Formula, System, Method, Remark, Net s spin on the atom (in its PAW sphere) [electrons], Net p spin on the atom (in its PAW sphere) [electrons]
melt-quenched amorphous InGaZnO4 (quench rate 3 K/ps), "O atom (neighbours Ga at 1.92 Å (which has 3 O), In at 2.22 Å (6 O), In at 2.24 Å (5 O), In at 2.24 Å (5 O); 2.85 Å from the defect) at an O vacancy holding one H (charge 0; as H on metal; the missing O was bonded to 3 Ga; nearest metals Ga at 1.7 Å, Ga at 1.9 Å, Ga at 2.2 Å, Ga at 3.0 Å and Zn at 3.4 Å)", r²SCAN, a learned potential made the glass; this form is never the stable one in HSE06, 0.004, 0.044